DFT results

Li2HfN2 (P-3m1), (10-11) face, t_film = 10.0 Å; PW91; computed smallest direct gap: 1.273 eV
NbW2MoS8 (Pmm2), bromine incorporated on the sulfur sublattice (next to 2 Mo and 1 W), 1 out of 32; r2SCAN+D3(BJ); lattice constant a: 3.213 Å; lattice constant b: 12.21 Å; lattice constant c: 5.575 Å; mean distance from the doped site to its 3 nearest neighbours: 2.594 Å; change in volume per atom: -0.066 %
rutile VO2 (P42/mnm), antimony incorporated on the vanadium sublattice, 1 out of 8; DFT-PBE; density of states within about 0.4 eV of the Fermi level: 0.436 states/eV per atom; spin polarisation near the Fermi level: 88.39 %; net spin moment of the cell: 7.954 μB; largest spin moment on one atom: 1.261 μB
PtNiAl3 (P3m1), (11-20) face, t_film = 6.2 Å; SevenNet-l3i5 (machine-learned potential); surface energy: 1.39 J/m2
GeSi2N4 (Cc), neutral silicon vacancy (site 1 of 2), 28-atom host supercell, chemical potentials taken from the elemental phases; DFT-PBE (remark: doubtful: it includes the strain energy of another functional's geometry); formation energy: 9.52 eV
HfSnSi2O8 (I-4m2), indium incorporated on the silicon sublattice (site 1 of 2), 25% In substitution; DFT-PBE; net spin moment of the cell: 0.999 μB; largest spin moment on one atom: 0.092 μB
Ti2HfCN2 (P-3m1); DFT (LDA) (remark: without LO-TO splitting); highest zone-center phonon: 641 cm-1
wurtzite BP; DFT-PBE; lattice constant a: 3.200 Å; lattice constant c: 5.307 Å
rock-salt LaTe, bromine incorporated on the tellurium sublattice, 1 out of 16; rSCAN; density of states within about 0.4 eV of the Fermi level: 0.693 states/eV per atom
Sn2S3Se (P3m1), neutral S vacancy (site 1 of 3), 24-atom cell; PBE0@PBE; computed widest gap near the Fermi level: 1.716 eV; computed gap between filled and empty levels: 1.716 eV
GeSb2Se2Te2 (R3m), chlorine incorporated on the selenium sublattice (6-fold site), 1 out of 8; r2SCAN+rVV10; lattice constant a: 4.153 Å; mean distance from the doped site to its 6 nearest neighbours: 3.066 Å; change in volume per atom: 1.246 %
B1 MgO, (001) face, t_film = 12.6 Å; vdW-DF-cx; electron affinity: 1.18 eV [observed: MgO (Fm-3m): electron affinity 1 eV]
CrMoCN (Pmm2), neutral oxygen in an interstitial position, calculated in a cell of 32 atoms; DFT-PBE; density of states within about 0.4 eV of the Fermi level: 0.454 states/eV per atom; spin polarisation near the Fermi level: 2.05 %; largest spin moment on one atom: 0.148 μB
Si6C5Ge (Cm), arsenic incorporated on the carbon sublattice (site 3 of 5), 1 out of 15; DFT (r2SCAN); density of states within about 0.4 eV of the Fermi level: 0.135 states/eV per atom
Mg2Ti3O8 (P63mc), neutral magnesium vacancy (6-fold site), 26-atom host supercell, chemical potentials taken from the elemental phases; DFT-PBEsol; formation energy: 9.53 eV
ordered Sn0.2Si0.8C (P3m1), neutral silicon vacancy (site 2 of 4), calculated in a cell of 30 atoms; DFT-PBE; mean outward shift of the defect site's first shell of neighbours: 0.350 Å; largest shift of a host atom: 0.407 Å